α-cristobalite SiO2(101) with 4.9 single silanols per nm², band of the symmetric N-C stretch of CH3 bonded to N (3 modes per cell) at the reacting site after the step Mg-O-H* + Hf(NMe2)4 → Mg-O-Hf(NMe2)3* + HNMe2 (earlier: MgCp2 binds at O-H and loses Cp as CpH, then H2O replaces the grafted group's Cp with OH, releasing CpH), 1.6 nm² cell; rev-vdW-DF2 (remark: such values missed their lab check in r2SCAN+rVV10; the product may have lower forms); intensity-weighted ⟨ν̃_harm⟩ 936 1/cm